[TM] tetragonal TiV2Ge2 [P4/mbm]: DOS within ~0.2 eV of E_F = 0.432 states/eV per atom
[GGA-PBEsol] V3Co [Pm-3n], +3% uniaxial strain along [110]: E(ε) − E(0) = 9.215 meV per atom, σ_uniaxial (tensile > 0) = 8.083 GPa